Computed values

| compound | symmetry | case | theory | remark | result |
|---|---|---|---|---|---|
| amorphous InGaZnO4 with 6.9 OH groups/nm² | - | Si atom (in SiH2; bonded to 2 H, and to 2 O of the surface) of the adsorbed product of the step O-H* + O-SiH3* → (O)2SiH2* + H2 (earlier: SiH3(NiPr2) binds at O-H and loses NiPr2 as HNiPr2), surface concentration Γ = 0.86 nm⁻² | r2SCAN ΔSCF on r2SCAN+rVV10 geometries | its lab check passed, but had no case like this; one small patch, and a learned potential made the glass; the surface is metastable, as it has a lower form; the product may have lower forms | Si 2p3/2 XPS peak position on a binding-energy scale zeroed at the adsorbate-free surface's vacuum level and calibrated with one measured line 106.04 eV |
| MgCu4In | F-43m | - | r2SCAN with spin–orbit coupling + Boltzmann transport | the same calculation in r2SCAN missed its lab check | phonon-limited electrical resistivity at 295 K 8.88 μΩ·cm; phonon-limited electrical resistivity at 373 K 11.3 μΩ·cm; phonon-limited electrical resistivity at 673 K 20.4 μΩ·cm |
| Ru (0001), bare | - | bis(ethylcyclopentadienyl)ruthenium adsorbed on a full inhibitor layer of ethanol (bound by EtOH → C2H5O* + ½ H2; 5.7 per nm²), supercell area of 1.57 nm² | transition-state theory on optB88-vdW//r2SCAN+rVV10 | not checked against measurements; with estimated vibrations | molecular desorption activation energy from the local Arrhenius slope at 250 °C 0.75 eV; lg(k_des/s⁻¹), molecular desorption, T = 150 °C 9.3; lg(k_des/s⁻¹), molecular desorption, T = 250 °C 11.0; lg(k_des/s⁻¹), molecular desorption, T = 350 °C 12.2 |
| H2(a) → 2 H(a) step on an Al3Ti(110) slab with Al termination | - | - | harmonic transition-state theory on optB88-vdW//rev-vdW-DF2 | the same calculation in rev-vdW-DF2 missed its lab check on barriers; DFT didn't follow the whole path | decadic logarithm of the forward rate coefficient in s⁻¹ at 200 °C 5.2; decadic logarithm of the forward rate coefficient in s⁻¹ at 300 °C 6.0; decadic logarithm of the forward rate coefficient in s⁻¹ at 400 °C 6.6; log10 of the reverse rate coefficient in s⁻¹ per surface site at 300 °C, for unit coverages of the reacting species 7.8; log₁₀ of the surface reaction probability per collision from the gas phase at 300 °C -5.1 |
| single F atom inserted into amorphous TiSi | - | in one cell, at the highest saddle of the easiest endless path, with nearby atoms Ti 1.97, Si 2.22, Ti 2.33 Å away | DFT-r2SCAN | a learned potential made the glass | imaginary vibrational frequency of F in the fixed host (lowest of three modes) 173 cm⁻¹; F local vibrational mode (LVM) frequency (middle of three, fixed host) 150 cm⁻¹; F vibrational frequency (frozen host, highest of three modes) 388 cm⁻¹ |
| baddeleyite (zirconium dioxide) | - | oxygen monovacancy (V_O), charge -1, spin 1/2, on the O site with 4 Zr at a mean 2.21 Å, about C1 symmetry, nucleus: Zr with 6 O at 2.07 to 2.26 Å, 3.43 Å from the atom with the most spin | DFT-HSE06 | hardly checked against measurements for such a metal; the orbital term is left out, and may be large; the isotropic part lacks core polarization | ⁹¹Zr anisotropic hyperfine coupling constant b (A∥ = a + 2b) -4.59 MHz |
| the aqueous cleavage of the Si-Si bond of SiH2(OH)-SiH2BH3⁻ (a cluster model of boron-doped silicon) by OH⁻ | - | 3 further explicit waters, etchant at 1 mol/L, associative path | DLPNO-CCSD(T)/CBS//B3LYP-D4 plus ωB97M-V/SMD solvation | this method missed its lab check; continuum solvation is poor at so high a charge | free energy of the pre-reaction complex with respect to the isolated reactants at 25 °C 2.9 kJ mol⁻¹; Gibbs free energy difference ΔG at 25 °C of transition state 1 (Si-O formation accompanied by H transfer) with respect to the sum of the isolated reactants 56.8 kJ mol⁻¹; G(first intermediate, adduct) − G(separated reactants) at 25 °C 38.6 kJ mol⁻¹; ΔG_TS2 (Si-Si breaking, T = 25 °C, relative to the free reactants) 95.9 kJ mol⁻¹; relative Gibbs energy ΔG of INT2 (bond cleaved, incoming group bound to the central atom, 25 °C, separated reactants as zero) 66.5 kJ mol⁻¹; Gibbs free energy of TS3 (H transfer) relative to the separated reactants at 25 °C 68.8 kJ mol⁻¹ |
| gas-phase abstraction from WF6 by CH3 to form WF5 and CH3F | - | - | ωB97M-V//ωB97X-D3(BJ) | this method missed its lab check on transition metals' reaction enthalpies; strong spin-orbit coupling is left out | ΔH of reaction at 298 K 24.5 kJ mol⁻¹; free enthalpy of reaction Δ_rG at 100 °C and 1 bar 6.6 kJ mol⁻¹; free enthalpy of reaction Δ_rG at 200 °C and 1 bar 2.7 kJ mol⁻¹; free enthalpy of reaction Δ_rG at 300 °C and 1 bar -0.6 kJ mol⁻¹; free enthalpy of reaction Δ_rG at 400 °C and 1 bar -3.7 kJ mol⁻¹ |
| LaZn5 | P6/mmm, hexagonal | cell and coordinates from the r²SCAN meta-GGA | r2SCAN with spin–orbit coupling + Boltzmann transport with a constant relaxation time | the same calculation in r2SCAN missed its lab check on Hall coefficients for a constant mean free path | weak-field ordinary Hall coefficient at 295 K with the magnetic field along the a axis 4.06 ×10⁻¹⁰ m³/C; initial slope dρ_H/dB of the ordinary Hall resistivity at 295 K for B ∥ c (negative if electron-like) 8.72 ×10⁻¹⁰ m³/C; ordinary R_H at 295 K (low-field limit, directional average, negative if electron-like) 5.61 ×10⁻¹⁰ m³/C |
| AlMe3 adsorbed on AlN(0001), with NH2 on three in four of the top Al atoms and NH3 on the rest | - | molecularly adsorbed at 1.00 per nm² | RPBE-D3//r2SCAN+rVV10 | not checked against measurements; the slab has an unscreened polarization field; counts from the monomer, though the vapour can be largely dimers | E_ads (negative for stable adsorption) -1.02 eV |
| CdTe (cadmium telluride) | F-43m, cubic | 90° Shockley partials, Burgers vector 1/6⟨112⟩, line along ⟨110⟩, glide plane (111), core structure: glide set, unreconstructed, dipole array with cores 22 Å apart | dielectric-dependent r2SCAN hybrid on r2SCAN geometries | not checked against measurements; the cell has little or no gap, so it may not be converged | total energy per unit length of dislocation line, E_core + E_el + E_SF, Cd/Te core average 0.361 eV/Å |
| hydroxylated bixbyite Y2O3(111), with 3.1 bridging OH per nm², after replacing 2.1 OH per nm² by Cl | - | cell area 1.94 nm² | r2SCAN+rVV10 | from a provisional projection | average ICOHP of the Cl-Y bonds for added Cl coordinated to 3 Y -2.11 eV; ICOBI bond index of the Cl–Y bonds, averaged over added Cl with Y coordination number 3 0.31 |
| gaseous InCl3(OH2) | - | name: aquatrichloroindium | r2SCAN-D4//ωB97X-D3(BJ) | not checked against measurements | VIE 10.54 eV; adiabatic IP 10.09 eV; vertical electron affinity 0.67 eV; adiabatic electron affinity (anion is a weakly bound complex of fragments) 2.11 eV; VDE (fragmented anion, loosely held together) 3.86 eV |
| Ru_Sc defect 4.9 Å beneath the Al/Sc-terminated (111) surface of Al3Sc | - | - | r2SCAN+rVV10 on rescaled rev-vdW-DF2 geometries | the same calculation in rev-vdW-DF2 missed its lab check on pure metals | Ru_Sc defect formation energy with chemical potentials from solid Ru and solid Sc 1.65 eV |
| (110) facet of IrAl, Al/Ir-terminated, with adsorbed NH3 | - | A = 1.02 nm² | r2SCAN+rVV10//rev-vdW-DF2 | not checked against measurements; at best metastable in rev-vdW-DF2 | average E_ads at 7.8 adsorbates/nm², negative for exothermic adsorption -0.39 eV |
| MoSi2 (molybdenum disilicide) | I4/mmm, tetragonal | isolated 0.78 nm thick (001) slab, atomic layers: 6, termination: Si on Mo (both faces), unrelaxed first interlayer spacing: 1.29 Å, temperature: 300 K, current direction: [110] | DFT-r2SCAN | not checked against measurements; very sensitive to the Fermi level | ballistic conductance per width G/W at -0.2 eV relative to the Fermi level 7.82 G₀/nm; ballistic conductance per width G/W at -0.1 eV relative to the Fermi level 4.74 G₀/nm; ballistic conductance per width G/W at +0.1 eV relative to the Fermi level 3.88 G₀/nm; ballistic conductance per width G/W at +0.2 eV relative to the Fermi level 5.14 G₀/nm |